1. Al2 Mo1 O9 Sr3 in P$\bar{3}$m1, trigonal, neutral strontium-site vacancy (V$_{Sr}$) (site 2 of 2), 45-atom cell: DFT (r2SCAN) calculated widest gap in the density of states around E$_{F}$ 1.781 eV, calculated energy gap between occupied and unoccupied states 0.000 eV
2. TiTa2Si2 in P4/mbm: DFT (r2SCAN) cell volume per atom 15.3 Å³/atom